{"formula": "non-crystalline Ga-Zn oxide of metal composition Ga:Zn = 1:1", "case": "Zn atom (bonded to 4 O; 3.24 Å from the defect) at interstitial H (charge -1; as a hydroxyl; nearest metals Zn at 2.4 Å, Zn at 2.4 Å, Zn at 2.5 Å, Zn at 2.6 Å and Ga at 2.7 Å)", "xc": "LAK on r2SCAN geometries", "remark": "such values missed their lab check; a learned potential made the glass; metals trap two of the electrons; includes a lasting rearrangement of the glass", "quadrupole coupling C_Q of ⁶⁷Zn [MHz]": -15.4}
{"formula": "the reaction H2* + Cl* → HCl* + H* on Si-terminated PtSi(011) (axes b < a < c) precovered with 6.3 Cl per nm²", "case": "1.58 nm² cell", "xc": "harmonic transition-state theory on r2SCAN+rVV10//rev-vdW-DF2", "remark": "the same calculation in rev-vdW-DF2 missed its lab check on clean surfaces' barriers; the layer rearranges into a higher form than its reference, and a lower one may exist", "log10 of the forward rate constant in s⁻¹ (200 °C, per site at unit coverages)": 2.5, "log10 of the forward rate constant in s⁻¹ (300 °C, per site at unit coverages)": 3.6, "log10 of the forward rate constant in s⁻¹ (400 °C, per site at unit coverages)": 4.3}
{"formula": "clean NiSi(010) surface (indexed in Pnma with b as the shortest axis)", "case": "surface Ni atom (bonded to 4 Si, and to W of the adsorbate; 0.1 Å above the adsorbate-free surface's top heavy atom) beside intact adsorbed W(NtBu)2(NMe2)2, coverage 0.44 × 10¹⁴ cm⁻²", "xc": "PBEsol ΔSCF on r2SCAN+rVV10 geometries", "remark": "its lab check passed, but had no case like this; the thin slab distorts; the surface is metastable, as it has a lower form; partly dissociated, with a bond stretched by over 18%; its calibration, in a metal, may not carry over", "core-level Ni 2p3/2 binding energy (from the Fermi level, calibrated to one measured line) [eV]": 853.23}
{"formula": "outward migration of oxygen at the Si/Ti-terminated (0001) surface of Ti₅Si₃", "case": "O_sub → O_ads between lowest-energy sites, starting depth ≤ 2.15 Å, weakest-bound of 2 adatoms per cell (4.2 nm⁻²), the rest coadsorbed", "xc": "BEEF-vdW on rescaled rev-vdW-DF2 geometries", "remark": "not checked against measurements; the saddle leads to a state with another adatom moved", "overall barrier (without zero-point energy) [eV]": 2.52}